First-principles data

## Mo in fcc Cu at the Σ = 11 symmetric tilt boundary, GB plane (113), rotation axis [1-10], solute coverage of one atom per 0.85 nm²
r²SCAN results
remark: not checked against measurements
energy change on moving the solute from a substitutional site in bulk Cu to its most stable site on either fracture surface: -0.22 eV

## aqueous-phase reaction between H₂O and In(OH)₂(AsH₂)(H₂O) forming AsH₃ and In(OH)₃(H₂O), undissociated species, c = 1 mol/L, pure H2O as implicit solvent only
ωB97M-V/C-PCM//B3LYP-D4 results
remark: checked against only a few measurements
reaction Gibbs energy Δ_rG at 25 °C: 41.1 kJ mol⁻¹

## wurtzite Al₀.₇₅Sc₀.₂₅N with hafnium substituted on 6.25% of cation sites and a compensating cation-vacancy concentration of 2.08% of cation sites, (0001) thin film under -2% biaxial strain, one quasirandom Al₃₂Sc₁₂Hf₃N₄₈ supercell
r²SCAN results
remark: the same calculation in r2SCAN+rVV10 missed its lab check
kt²: 13.3 %

## otherwise H-covered Si(001)-2×1, band of the Si-Si stretch of SiH3 bonded to Si (one mode per cell) at the reacting site after the step Si2H6(g) → Si2H5* + H* (at the two atoms of one dimer (bare Si and bare Ge)), 2.4 nm² cell
rev-vdW-DF2 results
remark: not checked against measurements; the product may have lower forms
surface-normal component of the infrared intensity per cell: 0.7 km/mol

## O-substituted monolayer MoS₂ with 5.7 S atoms per nm² replaced, reaction S(surface) + H2O(g) → O(surface) + H2S(g), 1.40 nm^2 surface supercell
rev-vdW-DF2//r2SCAN+rVV10 results
remark: not checked against measurements
mean ΔE_rxn from zero up to this coverage: 1.22 eV
avg. reaction energy, initial coverage 2.9 nm⁻², final coverage as stated: 1.29 eV

## gaseous Ir(acac)2, name: bis(acetylacetonato)iridium
ωB97M-V//ωB97X-D3(BJ) results
Ir 5d weight in the excess-electron MO of the relaxed anion: 88 %
O 2p weight in the excess-electron MO of the relaxed anion: 7 %
C 2p weight in the excess-electron MO of the relaxed anion: 4 %
√⟨r²⟩ of the excess-electron orbital at the anion's equilibrium structure: 1.4 Å

## hydrogenated amorphous silicon carbon nitride (SiCN:H) with 39 at.% H (model composition Si₃₆N₂₂C₂₈H₅₄), reaction Si-CH3 + H2 → Si-H + CH4 of one molecule with one Si-CH3 bond, local environment of one bond selected as typical: 1.87 Å long, 1 H and 3 C on the attacked Si, 3 H and 1 Si on the outgoing C, whose other bonds lie at 105°, 113° and 114° to it
transition-state theory on r2SCAN+rVV10 results
remark: not checked against measurements; the glass is a bond-switching model; other bonds change too; no tunnelling or back reaction
pre-exponential factor including the ZPE term at 25 °C (log10 of the value in s⁻¹): 10.0
log10(k/s⁻¹) at 400 °C, with the molecule already next to the bond: -11.2
base-10 logarithm of the per-bond reaction rate in s⁻¹ under equilibrium with the gas phase (p = 1 bar, T = 400 °C): -13.9
pre-exponential factor including the ZPE term at 400 °C (log10 of the value in s⁻¹): 10.0
log10(k/s⁻¹) at 900 °C, with the molecule already next to the bond: -2.3
base-10 logarithm of the per-bond reaction rate in s⁻¹ under equilibrium with the gas phase (p = 1 bar, T = 900 °C): -5.1

## inward diffusive transport of H at the mixed Al–Ni termination of NiAl(110), 1.4 × 10¹⁴ H atoms/cm², migration from the most favorable site no deeper than 2.15 Å to the most favorable one 2.15–4.3 Å deep
RPBE on rescaled rev-vdW-DF2 geometries results
remark: not checked against measurements
overall barrier height excluding zero-point energy: 0.58 eV